formula; space group; theory; interband ε_2 at 3 eV; interband ε_2 at 5 eV
La3Al3Ge2; Cmcm; r2SCAN meta-GGA; 15; 8.1
AuAs2; Pa-3; r2SCAN meta-GGA; 17; 8.0